amorphous InGaZnO4 (a-InGaZnO4), O atom (of a hydroxyl; neighbours In at 2.21 Å (which has 6 O), In at 2.22 Å (6 O), Ga at 2.23 Å (5 O); H at 0.965 Å; 0.96 Å from the defect) at interstitial H (charge +1; as a hydroxyl; nearest metals Ga at 2.6 Å, In at 2.7 Å, In at 2.7 Å, Ga at 3.0 Å and Zn at 3.4 Å) | DFT (r2SCAN) (remark: not checked against measurements; a learned potential made the glass; includes a lasting rearrangement of the glass; without the cell's charged background, about 0.2 eV higher per unit of positive charge; with the core hole its sign may differ) | O 1s XPS binding energy shift (initial-state approximation) referenced to the mean of all O sites in the defect-free film: 0.38 eV | O 1s binding energy shift without final-state effects, relative to the same atom in the absence of the defect: 0.91 eV
amorphous In2O3 (a-In2O3), O atom (bonded to 4 In; 3.44 Å from the defect) at an O vacancy holding two H (charge +2; as one H on metal and a hydroxyl; the missing O was bonded to 4 In; nearest metals In at 2.1 Å, In at 2.1 Å, In at 2.4 Å, In at 2.6 Å and In at 3.5 Å) | DFT (r2SCAN) (remark: not checked against measurements; a learned potential made the glass; without the cell's charged background, about 0.2 eV higher per unit of positive charge; with the core hole its sign may differ) | O 1s XPS binding energy shift (initial-state approximation) referenced to the mean of all O sites in the defect-free film: 0.18 eV | O 1s binding energy shift without final-state effects, relative to the same atom in the absence of the defect: 0.15 eV
a-Ga-Zn-O (cation ratio Ga:Zn = 5:1), O atom (bonded to 2 Ga and 1 Zn; 3.98 Å from the defect) at interstitial H (charge -1; as a hydroxyl; nearest metals Ga at 2.3 Å, Ga at 2.4 Å, Ga at 2.6 Å, Zn at 2.7 Å and Ga at 3.1 Å) | DFT (r2SCAN) (remark: not checked against measurements; a learned potential made the glass; metals trap two of the electrons; without the cell's charged background, about 0.2 eV higher per unit of positive charge; with the core hole its sign may differ) | O 1s XPS binding energy shift (initial-state approximation) referenced to the mean of all O sites in the defect-free film: -0.29 eV | O 1s binding energy shift without final-state effects, relative to the same atom in the absence of the defect: -0.13 eV
a-In-Ga-O (cation ratio In:Ga = 1:5), O atom (neighbours Ga at 1.80 Å (which has 4 O), Ga at 1.84 Å (3 O); 3.26 Å from the defect) at an O vacancy holding one H (charge -1; as H on metal; the missing O was bonded to 1 In and 2 Ga; nearest metals Ga at 1.8 Å, In at 2.1 Å, Ga at 2.1 Å, Ga at 3.4 Å and Ga at 3.6 Å) | DFT (r2SCAN) (remark: not checked against measurements; a learned potential made the glass; metals trap two of the electrons, and in HSE06 such forms are almost never as stable as charge +1; without the cell's charged background, about 0.2 eV higher per unit of positive charge; with the core hole its sign may differ) | O 1s XPS binding energy shift (initial-state approximation) referenced to the mean of all O sites in the defect-free film: -1.07 eV | O 1s binding energy shift without final-state effects, relative to the same atom in the absence of the defect: -0.68 eV
a-Ga-Zn-O (cation ratio Ga:Zn = 1:2), O atom (neighbours Ga at 1.85 Å (which has 5 O), Zn at 1.89 Å (4 O), Ga at 1.90 Å (5 O); 3.61 Å from the defect) at interstitial H (charge -1; as H on metal; nearest metals Zn at 1.7 Å, Ga at 1.7 Å, Zn at 2.7 Å, Zn at 3.0 Å and Zn at 3.1 Å) | DFT (r2SCAN) (remark: not checked against measurements; a learned potential made the glass; usually not the lowest form at this charge; without the cell's charged background, about 0.2 eV higher per unit of positive charge; with the core hole its sign may differ) | O 1s XPS binding energy shift (initial-state approximation) referenced to the mean of all O sites in the defect-free film: -0.36 eV | O 1s binding energy shift without final-state effects, relative to the same atom in the absence of the defect: -0.42 eV
amorphous InGaZnO_x (In/Ga/Zn molar ratio 2/3/1), O atom (bonded to 2 In and 2 Ga; 3.38 Å from the defect) at interstitial H (charge +1; as a hydroxyl; nearest metals Ga at 2.4 Å, Ga at 2.5 Å, Ga at 2.9 Å, Ga at 2.9 Å and In at 3.4 Å) | DFT (r2SCAN) (remark: not checked against measurements; a learned potential made the glass; without the cell's charged background, about 0.2 eV higher per unit of positive charge; with the core hole its sign may differ) | O 1s XPS binding energy shift (initial-state approximation) referenced to the mean of all O sites in the defect-free film: 0.59 eV | O 1s binding energy shift without final-state effects, relative to the same atom in the absence of the defect: 0.29 eV
a-In-Zn-O (cation ratio In:Zn = 2:1), O atom (bonded to 2 In and 2 Zn; 2.65 Å from the defect) at an O vacancy (charge 0; the missing O was bonded to 3 In and 1 Zn; nearest metals In at 1.2 Å, In at 2.2 Å, In at 2.4 Å, Zn at 2.6 Å and In at 3.6 Å) | DFT (r2SCAN) (remark: not checked against measurements; a learned potential made the glass; it may ionize in a larger cell; with the core hole its sign may differ) | O 1s XPS binding energy shift (initial-state approximation) referenced to the mean of all O sites in the defect-free film: 0.29 eV | O 1s binding energy shift without final-state effects, relative to the same atom in the absence of the defect: 0.16 eV
amorphous Ga2O3 (a-Ga2O3), O atom (bonded to 3 Ga; 2.66 Å from the defect) at an O vacancy holding two H (charge 0; as two H on metals; the missing O was bonded to 3 Ga; nearest metals Ga at 1.7 Å, Ga at 2.1 Å, Ga at 2.9 Å, Ga at 3.2 Å and Ga at 3.5 Å) | DFT (r2SCAN) (remark: not checked against measurements; a learned potential made the glass; with the core hole its sign may differ) | O 1s XPS binding energy shift (initial-state approximation) referenced to the mean of all O sites in the defect-free film: -0.04 eV | O 1s binding energy shift without final-state effects, relative to the same atom in the absence of the defect: -0.59 eV
a-In-Zn-O (cation ratio In:Zn = 1:5), O atom (bonded to 1 In and 3 Zn; 3.43 Å from the defect) at interstitial H (charge +1; as a hydroxyl; nearest metals Zn at 2.3 Å, Zn at 2.4 Å, Zn at 2.8 Å, Zn at 2.8 Å and Zn at 2.8 Å) | DFT (r2SCAN) (remark: not checked against measurements; a learned potential made the glass; without the cell's charged background, about 0.2 eV higher per unit of positive charge; with the core hole its sign may differ) | O 1s XPS binding energy shift (initial-state approximation) referenced to the mean of all O sites in the defect-free film: 0.12 eV | O 1s binding energy shift without final-state effects, relative to the same atom in the absence of the defect: 0.03 eV
amorphous InGaZnO_x (In/Ga/Zn molar ratio 3/2/1), O atom (bonded to 4 In; 3.76 Å from the defect) at an O vacancy with two H 2.1 and 4.1 Å away (charge +2; as one H on metal and a hydroxyl; the missing O was bonded to 1 In and 2 Ga; the metals nearest to the vacant site are Ga at 2.4 Å, In at 2.5 Å, Ga at 2.6 Å, In at 3.2 Å and In at 3.3 Å) | DFT (r2SCAN) (remark: not checked against measurements; a learned potential made the glass; without the cell's charged background, about 0.2 eV higher per unit of positive charge; with the core hole its sign may differ) | O 1s XPS binding energy shift (initial-state approximation) referenced to the mean of all O sites in the defect-free film: -0.17 eV | O 1s binding energy shift without final-state effects, relative to the same atom in the absence of the defect: 0.38 eV
a-Ga-Zn-O (cation ratio Ga:Zn = 1:1), O atom (bonded to 2 Ga and 1 Zn; 3.12 Å from the defect) at an O vacancy holding one H (charge +1; as H on metal; the missing O was bonded to 2 Ga and 1 Zn; nearest metals Ga at 1.8 Å, Zn at 2.0 Å, Ga at 3.1 Å, Ga at 3.5 Å and Zn at 3.6 Å) | DFT (r2SCAN) (remark: not checked against measurements; a learned potential made the glass; without the cell's charged background, about 0.2 eV higher per unit of positive charge; with the core hole its sign may differ) | O 1s XPS binding energy shift (initial-state approximation) referenced to the mean of all O sites in the defect-free film: 0.41 eV | O 1s binding energy shift without final-state effects, relative to the same atom in the absence of the defect: 0.15 eV
a-In-Ga-O (cation ratio In:Ga = 1:1), O atom (bonded to 3 In and 1 Ga; to 2 In and 1 Ga without the defect; 3.38 Å from the defect) at an O vacancy with one H 3.2 Å away (charge -1; as H on metal; the missing O was bonded to 1 In and 2 Ga; the metals nearest to the vacant site are In at 1.7 Å, Ga at 1.7 Å, Ga at 2.2 Å, Ga at 2.6 Å and Ga at 3.5 Å) | DFT (r2SCAN) (remark: not checked against measurements; a learned potential made the glass; metals trap two of the electrons, and in HSE06 such forms are almost never as stable as charge +1; includes a lasting rearrangement of the glass; without the cell's charged background, about 0.2 eV higher per unit of positive charge; with the core hole its sign may differ) | O 1s XPS binding energy shift (initial-state approximation) referenced to the mean of all O sites in the defect-free film: -0.61 eV | O 1s binding energy shift without final-state effects, relative to the same atom in the absence of the defect: -0.55 eV
amorphous InGaZnO_x (In/Ga/Zn molar ratio 3/1/1), O atom (bonded to 4 In; 3.71 Å from the defect) at an O vacancy (charge +2; the missing O was bonded to 2 In and 1 Ga; nearest metals Ga at 2.1 Å, In at 2.2 Å, In at 2.3 Å, In at 3.2 Å and Zn at 3.3 Å) | DFT (r2SCAN) (remark: not checked against measurements; a learned potential made the glass; includes a lasting rearrangement of the glass; without the cell's charged background, about 0.2 eV higher per unit of positive charge; with the core hole its sign may differ) | O 1s XPS binding energy shift (initial-state approximation) referenced to the mean of all O sites in the defect-free film: -0.68 eV | O 1s binding energy shift without final-state effects, relative to the same atom in the absence of the defect: -0.64 eV
amorphous In-Ga oxide (In:Ga = 1:2), O atom (bonded to 1 In and 2 Ga; 2.45 Å from the defect) at interstitial H (charge -1; as H on metal; nearest metals In at 1.8 Å, In at 2.0 Å, Ga at 2.7 Å, Ga at 2.9 Å and Ga at 3.0 Å) | DFT (r2SCAN) (remark: not checked against measurements; a learned potential made the glass; usually not the lowest form at this charge; without the cell's charged background, about 0.2 eV higher per unit of positive charge; with the core hole its sign may differ) | O 1s XPS binding energy shift (initial-state approximation) referenced to the mean of all O sites in the defect-free film: -0.02 eV | O 1s binding energy shift without final-state effects, relative to the same atom in the absence of the defect: -0.44 eV
a-In-Zn-O (cation ratio In:Zn = 5:1), O atom (bonded to 4 In; 3.57 Å from the defect) at interstitial H (charge -1; as a hydroxyl; nearest metals Zn at 2.4 Å, In at 2.6 Å, In at 2.9 Å, In at 3.0 Å and In at 3.0 Å) | DFT (r2SCAN) (remark: not checked against measurements; a learned potential made the glass; the structure isn't a minimum in HSE06; it may ionize in a larger cell; metals trap two of the electrons, and in HSE06 such forms are almost never as stable as charge +1; includes a lasting rearrangement of the glass; without the cell's charged background, about 0.2 eV higher per unit of positive charge; with the core hole its sign may differ) | O 1s XPS binding energy shift (initial-state approximation) referenced to the mean of all O sites in the defect-free film: 0.01 eV | O 1s binding energy shift without final-state effects, relative to the same atom in the absence of the defect: -0.02 eV
amorphous Ga-Zn oxide (Ga:Zn = 1:5), O atom (bonded to 4 Zn; 3.18 Å from the defect) at interstitial H (charge -1; as H on metal; nearest metals Zn at 1.8 Å, Zn at 1.8 Å, Zn at 2.6 Å, Zn at 2.8 Å and Zn at 2.8 Å) | DFT (r2SCAN) (remark: not checked against measurements; a learned potential made the glass; usually not the lowest form at this charge; without the cell's charged background, about 0.2 eV higher per unit of positive charge; with the core hole its sign may differ) | O 1s XPS binding energy shift (initial-state approximation) referenced to the mean of all O sites in the defect-free film: 0.21 eV | O 1s binding energy shift without final-state effects, relative to the same atom in the absence of the defect: -0.09 eV
amorphous InGaZnO_x (In/Ga/Zn molar ratio 4/1/1), O atom (bonded to 2 In and 1 Ga; 3.18 Å from the defect) at an O vacancy (charge 0; the missing O was bonded to 4 In; nearest metals In at 2.0 Å, In at 2.1 Å, In at 2.5 Å, In at 2.7 Å and Ga at 3.4 Å) | DFT (r2SCAN) (remark: not checked against measurements; a learned potential made the glass; with the core hole its sign may differ) | O 1s XPS binding energy shift (initial-state approximation) referenced to the mean of all O sites in the defect-free film: 0.56 eV | O 1s binding energy shift without final-state effects, relative to the same atom in the absence of the defect: 0.21 eV
a-Ga-Zn-O (cation ratio Ga:Zn = 2:1), O atom (bonded to 2 Ga and 1 Zn; 3.27 Å from the defect) at an O vacancy (charge 0; the missing O was bonded to 2 Ga and 1 Zn; nearest metals Ga at 1.6 Å, Zn at 1.8 Å, Ga at 2.3 Å, Ga at 2.5 Å and Zn at 3.4 Å) | DFT (r2SCAN) (remark: not checked against measurements; a learned potential made the glass; with the core hole its sign may differ) | O 1s XPS binding energy shift (initial-state approximation) referenced to the mean of all O sites in the defect-free film: -0.27 eV | O 1s binding energy shift without final-state effects, relative to the same atom in the absence of the defect: -0.34 eV
amorphous InGaZnO_x (In/Ga/Zn molar ratio 2/1/2), O atom (bonded to 1 In and 2 Ga; 3.01 Å from the defect) at interstitial H (charge -1; as a hydroxyl; nearest metals Zn at 2.3 Å, Zn at 2.4 Å, In at 2.4 Å, Zn at 2.5 Å and Ga at 3.3 Å) | DFT (r2SCAN) (remark: not checked against measurements; a learned potential made the glass; it may ionize in a larger cell; metals trap two of the electrons, and in HSE06 such forms are almost never as stable as charge +1; without the cell's charged background, about 0.2 eV higher per unit of positive charge; with the core hole its sign may differ) | O 1s XPS binding energy shift (initial-state approximation) referenced to the mean of all O sites in the defect-free film: 0.28 eV | O 1s binding energy shift without final-state effects, relative to the same atom in the absence of the defect: -0.14 eV
amorphous InGaZnO_x (In/Ga/Zn molar ratio 5/1/6), O atom (bonded to 4 Zn; 3.55 Å from the defect) at interstitial H (charge -1; as a hydroxyl; nearest metals Zn at 2.4 Å, Zn at 2.4 Å, Zn at 2.4 Å, Ga at 2.6 Å and In at 2.7 Å) | DFT (r2SCAN) (remark: not checked against measurements; a learned potential made the glass; it may ionize in a larger cell; metals trap two of the electrons, and in HSE06 such forms are almost never as stable as charge +1; includes a lasting rearrangement of the glass; without the cell's charged background, about 0.2 eV higher per unit of positive charge; with the core hole its sign may differ) | O 1s XPS binding energy shift (initial-state approximation) referenced to the mean of all O sites in the defect-free film: -0.13 eV | O 1s binding energy shift without final-state effects, relative to the same atom in the absence of the defect: -0.22 eV
a-In-Ga-O (cation ratio In:Ga = 2:1), O atom (of a hydroxyl; neighbours In at 2.16 Å (which has 6 O), In at 2.27 Å (6 O), In at 2.32 Å (6 O); H at 0.991 Å; 0.99 Å from the defect) at interstitial H (charge -1; as a hydroxyl; nearest metals In at 2.5 Å, In at 2.7 Å, In at 2.7 Å, In at 2.7 Å and In at 2.8 Å) | DFT (r2SCAN) (remark: not checked against measurements; a learned potential made the glass; metals trap two of the electrons, and in HSE06 such forms are almost never as stable as charge +1; includes a lasting rearrangement of the glass; without the cell's charged background, about 0.2 eV higher per unit of positive charge; with the core hole its sign may differ) | O 1s XPS binding energy shift (initial-state approximation) referenced to the mean of all O sites in the defect-free film: 0.77 eV | O 1s binding energy shift without final-state effects, relative to the same atom in the absence of the defect: 1.48 eV
amorphous InGaZnO_x (In/Ga/Zn molar ratio 1/1/4), O atom (bonded to 2 In and 2 Zn; 3.45 Å from the defect) at an O vacancy (charge +2; the missing O was bonded to 2 In and 2 Zn; nearest metals Zn at 2.2 Å, Zn at 2.2 Å, Ga at 2.7 Å, In at 2.8 Å and In at 2.9 Å) | DFT (r2SCAN) (remark: not checked against measurements; a learned potential made the glass; without the cell's charged background, about 0.2 eV higher per unit of positive charge; with the core hole its sign may differ) | O 1s XPS binding energy shift (initial-state approximation) referenced to the mean of all O sites in the defect-free film: 0.28 eV | O 1s binding energy shift without final-state effects, relative to the same atom in the absence of the defect: 0.16 eV
a-In-Zn-O (cation ratio In:Zn = 1:3), O atom (bonded to 2 In and 2 Zn; 3.00 Å from the defect) at an O vacancy holding one H (charge +1; as H on metal; the missing O was bonded to 1 In and 3 Zn; nearest metals Zn at 2.0 Å, Zn at 2.1 Å, In at 2.4 Å, Zn at 2.8 Å and Zn at 3.4 Å) | DFT (r2SCAN) (remark: not checked against measurements; a learned potential made the glass; without the cell's charged background, about 0.2 eV higher per unit of positive charge; with the core hole its sign may differ) | O 1s XPS binding energy shift (initial-state approximation) referenced to the mean of all O sites in the defect-free film: 0.74 eV | O 1s binding energy shift without final-state effects, relative to the same atom in the absence of the defect: 0.21 eV
amorphous In-Ga-Zn oxide (In:Ga:Zn = 1:4:1), O atom (bonded to 2 In and 2 Ga; 3.06 Å from the defect) at an O vacancy holding one H (charge +1; as H on metal; the missing O was bonded to 2 Ga and 1 Zn; nearest metals Ga at 1.9 Å, Ga at 1.9 Å, Zn at 2.3 Å, Zn at 3.6 Å and Zn at 3.7 Å) | DFT (r2SCAN) (remark: not checked against measurements; a learned potential made the glass; without the cell's charged background, about 0.2 eV higher per unit of positive charge; with the core hole its sign may differ) | O 1s XPS binding energy shift (initial-state approximation) referenced to the mean of all O sites in the defect-free film: 0.85 eV | O 1s binding energy shift without final-state effects, relative to the same atom in the absence of the defect: 0.21 eV
amorphous InGaZnO_x (In/Ga/Zn molar ratio 2/1/3), O atom (bonded to 2 In, 1 Ga and 1 Zn; 2.76 Å from the defect) at an O vacancy (charge 0; the missing O was bonded to 2 In and 2 Zn; nearest metals In at 1.6 Å, Zn at 1.8 Å, In at 2.3 Å, Zn at 2.5 Å and Zn at 3.4 Å) | DFT (r2SCAN) (remark: not checked against measurements; a learned potential made the glass; with the core hole its sign may differ) | O 1s XPS binding energy shift (initial-state approximation) referenced to the mean of all O sites in the defect-free film: 0.17 eV | O 1s binding energy shift without final-state effects, relative to the same atom in the absence of the defect: 0.18 eV
amorphous InGaZnO_x (In/Ga/Zn molar ratio 1/3/6), O atom (bonded to 2 In and 2 Zn; 2.40 Å from the defect) at an O vacancy holding one H (charge +1; as H on metal; the missing O was bonded to 1 Ga and 3 Zn; nearest metals Ga at 1.7 Å, Zn at 2.0 Å, Zn at 2.1 Å, Zn at 2.6 Å and Zn at 3.4 Å) | DFT (r2SCAN) (remark: not checked against measurements; a learned potential made the glass; without the cell's charged background, about 0.2 eV higher per unit of positive charge; with the core hole its sign may differ) | O 1s XPS binding energy shift (initial-state approximation) referenced to the mean of all O sites in the defect-free film: 0.40 eV | O 1s binding energy shift without final-state effects, relative to the same atom in the absence of the defect: 0.48 eV
amorphous InGaZnO_x (In/Ga/Zn molar ratio 10/1/1), O atom (bonded to 1 In, 1 Ga and 1 Zn; 3.98 Å from the defect) at an O vacancy (charge +2; the missing O was bonded to 3 In and 1 Zn; nearest metals In at 2.0 Å, Zn at 2.2 Å, In at 2.2 Å, In at 2.9 Å and Zn at 3.1 Å) | DFT (r2SCAN) (remark: not checked against measurements; a learned potential made the glass; includes a lasting rearrangement of the glass; without the cell's charged background, about 0.2 eV higher per unit of positive charge; with the core hole its sign may differ) | O 1s XPS binding energy shift (initial-state approximation) referenced to the mean of all O sites in the defect-free film: 0.17 eV | O 1s binding energy shift without final-state effects, relative to the same atom in the absence of the defect: 0.28 eV
a-In-Ga-O (cation ratio In:Ga = 3:1), O atom (bonded to 4 In; 3.53 Å from the defect) at an O vacancy (charge +2; the missing O was bonded to 2 In and 1 Ga; nearest metals Ga at 2.3 Å, In at 2.5 Å, In at 2.5 Å, Ga at 2.6 Å and In at 2.9 Å) | DFT (r2SCAN) (remark: not checked against measurements; a learned potential made the glass; without the cell's charged background, about 0.2 eV higher per unit of positive charge; with the core hole its sign may differ) | O 1s XPS binding energy shift (initial-state approximation) referenced to the mean of all O sites in the defect-free film: -0.20 eV | O 1s binding energy shift without final-state effects, relative to the same atom in the absence of the defect: -0.09 eV
amorphous InGaZnO_x (In/Ga/Zn molar ratio 1/3/2), O atom (neighbours Ga at 1.87 Å (which has 4 O), In at 2.14 Å (4 O), In at 2.15 Å (5 O); 3.89 Å from the defect) at interstitial H (charge -1; as H on metal; nearest metals In at 1.8 Å, In at 2.3 Å, Ga at 2.4 Å, Ga at 2.7 Å and Ga at 3.1 Å) | DFT (r2SCAN) (remark: not checked against measurements; a learned potential made the glass; usually not the lowest form at this charge; includes a lasting rearrangement of the glass; without the cell's charged background, about 0.2 eV higher per unit of positive charge; with the core hole its sign may differ) | O 1s XPS binding energy shift (initial-state approximation) referenced to the mean of all O sites in the defect-free film: 0.11 eV | O 1s binding energy shift without final-state effects, relative to the same atom in the absence of the defect: 0.47 eV
amorphous InGaZnO_x (In/Ga/Zn molar ratio 1/2/1), O atom (bonded to 1 Ga and 2 Zn; 3.99 Å from the defect) at an O vacancy (charge 0; the missing O was bonded to 1 In, 1 Ga and 1 Zn; nearest metals Ga at 1.6 Å, Zn at 1.8 Å, In at 2.5 Å, Zn at 3.2 Å and Ga at 3.3 Å) | DFT (r2SCAN) (remark: not checked against measurements; a learned potential made the glass; with the core hole its sign may differ) | O 1s XPS binding energy shift (initial-state approximation) referenced to the mean of all O sites in the defect-free film: -0.57 eV | O 1s binding energy shift without final-state effects, relative to the same atom in the absence of the defect: 0.00 eV
amorphous In-Zn oxide (In:Zn = 1:2), O atom (bonded to 3 In; 3.25 Å from the defect) at interstitial H (charge -1; as a hydroxyl; nearest metals In at 2.5 Å, In at 2.6 Å, In at 2.8 Å, In at 2.9 Å and In at 3.3 Å) | DFT (r2SCAN) (remark: not checked against measurements; a learned potential made the glass; metals trap two of the electrons, and in HSE06 such forms are almost never as stable as charge +1; includes a lasting rearrangement of the glass; without the cell's charged background, about 0.2 eV higher per unit of positive charge; with the core hole its sign may differ) | O 1s XPS binding energy shift (initial-state approximation) referenced to the mean of all O sites in the defect-free film: -0.37 eV | O 1s binding energy shift without final-state effects, relative to the same atom in the absence of the defect: 0.10 eV